Computed values

According to PBEsol, disilicon dinitride oxide in Cmc2_1 has a modulus of rigidity (G) of 93 GPa and a Young's modulus (Y) of 223 GPa. In experiments on Si2ON2 (Cmc21), the shear modulus is 92 GPa (ceramic, hot-pressed) and the Young's modulus is 230 GPa (ceramic, extrapolated to zero porosity, MgO additive, ultrasonic phase comparison).